First-principles data

The reaction NH2* → NH* + H* (decomposition of an adsorbed fragment; the group's H moves to a surface Si atom that is two bonds from its site) at two neighbouring atoms of a step's edge (Si-NH2 and bare Si) on H-covered 4H-SiC(000-1) with bilayer steps, apart from the reacting sites (A = 2.62 nm² per surface cell) was studied in r2SCAN+rVV10, where its length of the newly formed H-Si bond in the product equals 1.50 Å. Within r2SCAN+rVV10, the reaction AsHC(CH3)3* → AsH* + H* + CH2C(CH3)2(g) (β-hydride elimination; the group's β H atom goes to a surface Si atom that is two bonds from its site) at the two atoms of one dimer (Si-AsHC(CH3)3 and Si-H) on Si(001) 2×1 surface without co-adsorbates (A = 2.36 nm² per surface cell) (remark: a bare dimer is flat rather than buckled in some state) is found to have a length of the newly formed H-Si bond in the product of 1.49 Å.